Computed values

- lone bismuth adatom on suspended monolayer graphene with a subnanometre one-ring pore (six C atoms removed) whose 6 edge atoms are each capped by one hydrogen atom: RPBE on r2SCAN+rVV10 geometries (remark: not checked against measurements; assumes that the spin changes freely) barrier to pass through the sheet from where it lands 1.95 eV
- one Cd atom on free-standing pristine monolayer 1H-TaS2: RPBE on rev-vdW-DF2 geometries (remark: not checked against measurements) barrier to pass through the sheet from where it lands 4.45 eV
- one Sn atom on free-standing pristine monolayer 1H-WS2: r2SCAN+rVV10 (remark: not checked against measurements; assumes that the spin changes freely) barrier to pass through the sheet from where it lands 7.28 eV
- lone iron atom on a free-standing one-layer 1H-MoS₂ membrane with one missing S atom in the top face: RPBE on r2SCAN+rVV10 geometries (remark: not checked against measurements; assumes that the spin changes freely) barrier to pass through the sheet from where it lands (from above) 3.31 eV, barrier to pass through the sheet from where it lands (from below) 1.98 eV